Calculated properties

crystal; space group; method; remark; mixing energy relative to CsLiGeF6 and CsNaGeF6 in the P312 structure [meV per atom]
Cs2NaLiGe2F12; C2; HSE06 hybrid DFT; doubtful: it includes the strain energy of another functional's geometry; 2.999